| crystal | case | theory | remark | base-10 logarithm of the equilibrium fractional coverage of the intact adsorbate at 250 °C, without reactions |
|---|---|---|---|---|
| dried amorphous SiO2 surface exposing strained Si sites (free OH density 1.4 nm⁻²) | MoOCl4 adsorbed, 1.45 nm² cell, gas at 10 Pa | transition-state theory on ωB97M-V//r2SCAN+rVV10 | not checked against measurements; one patch of a glass that a learned potential made; the slab has a lower form | -5.8 |
| bare W(110) surface | phenol adsorbed, 1.13 nm² cell, gas at 10 Pa | transition-state theory on rev-vdW-DF2//r2SCAN+rVV10 | this method missed its lab check on desorption | 0.0 |